Computed values

Crystal & Symmetry & System & Functional & Calculated occupied-unoccupied gap [eV] & Cell spin magnetic moment [Bohr magnetons] & Largest single-site spin moment (m$_{max}$) [Bohr magnetons] \\
\hline
monoclinic Gd$_{2}$GeO$_{5}$ & P2$_{1}$/c & W$_{Ge}$, 1 in 4 & DD-RSH-CAM & 3.139 & 58 & 6.989 \\